Within DFT (r2SCAN), Mg2PtCu (Pmmm) is found to have an average volume per atom of 15.4 Å³ per atom.